First-principles data

crystal  symmetry  system  method  remark  result
C  Fd-3m  N on C's site next to S on C's site, charge +2, spin 1/2, about C3v symmetry, nucleus: C with 4 C at 1.52 to 1.54 Å, 5.35 Å from the atom with the most spin, mean of 3 alike  r2SCAN on HSE06 geometries  in a test radical the isotropic part was over 25% off the all-electron value  isotropic ¹³C hyperfine coupling constant 8.64 MHz; axial component b of the carbon-13 hyperfine tensor (A∥ = a + 2b) 1.06 MHz
β-silicon carbide  -  P_Si-H_i pair, 3C polytype, charge +1, spin 1/2, about C3v symmetry, nucleus: C with 1 P at 1.77 Å and 3 Si at 1.92 Å, 1.77 Å from the atom with the most spin, mean of 3 alike  DD-PBE0 on HSE06 geometries  this charge is never the stable one  isotropic ¹³C hyperfine coupling constant 11.1 MHz; axial component b of the carbon-13 hyperfine tensor (A∥ = a + 2b) 4.36 MHz; spin density integrated over the atom's Voronoi cell 0.041 electrons